According to r2SCAN+rVV10, the reaction H2S(g) → S(surface) + H2(g) on (112̄0) face of 4H-SiC, initially bare, after uptake of 0.9 S per square nanometre (1.07 nm² surface cell) (remark: this method missed its lab check on metals) has a mean differential reaction energy over the range from zero to this coverage of -1.28 eV.
At the RPBE//r2SCAN+rVV10 level, the reaction I(g) → I(surface) on initially bare Ge(100), with buckled dimers (p(2×2)), after adsorbing 9.4 I per nm² (1.28 nm² cell) (remark: r2SCAN+rVV10 missed its lab check on metals; a rebuilt layer, which a real surface needn't reach) shows a mean differential reaction energy over the range from zero to this coverage of -1.64 eV.